Simulation summary

According to a collision-limit estimate on CCSD(T)//PBE0-D3(BJ), the gas-phase reaction SnF4(OH2) → SnF4 + H2O (remark: not checked against measurements) has a log10 of the upper limit to the high-pressure-limit rate constant (s⁻¹) at 200 °C of 9.1, a log10 of the upper limit to the high-pressure-limit rate constant (s⁻¹) at 300 °C of 10.3 and a log10 of the upper limit to the high-pressure-limit rate constant (s⁻¹) at 400 °C of 11.2.
According to LAK on r2SCAN geometries, a Ga atom (bonded to 4 O; 2.38 Å from the defect) at interstitial H (charge -1; as H on metal; nearest metals Ga at 1.6 Å, Ga at 2.0 Å, Ga at 2.4 Å, In at 3.1 Å and Ga at 3.2 Å) in amorphous indium-gallium oxide (1:5 In:Ga) (remark: such values missed their lab check; a learned potential made the glass; usually not the lowest form at this charge; the sign means little, as η is near 1) has a ⁷¹Ga quadrupole coupling C_Q (eQV_zz/h) of 18.3 MHz.